First-principles data

Calculations on interstitial Ar in Ti2N (P42/mnm) (most stable site, Ar next to 6 Ti and 6 N) with r2SCAN yield an energy quantum of the softest of the three localised argon vibrations with the host held fixed of 15 meV, an Ar LVM energy (middle of 3 modes, fixed host) of 31 meV and a ħω_max of the three Ar modes (fixed host) of 49 meV.

Calculations on Ar_i in rhodium aluminide (Pm-3m, No. 221) (ground-state configuration, Ar adjacent to 2 Al and 4 Rh) with r2SCAN yield an energy quantum of the softest of the three localised argon vibrations with the host held fixed of 35 meV, an Ar LVM energy (middle of 3 modes, fixed host) of 38 meV and a ħω_max of the three Ar modes (fixed host) of 41 meV.

Calculations on Ar trapped at a vacancy of N in TaN (P-6m2) (Ar next to 6 Ta and 8 N) with r2SCAN yield an energy quantum of the softest of the three localised argon vibrations with the host held fixed of 46 meV, an Ar LVM energy (middle of 3 modes, fixed host) of 46 meV and a ħω_max of the three Ar modes (fixed host) of 49 meV.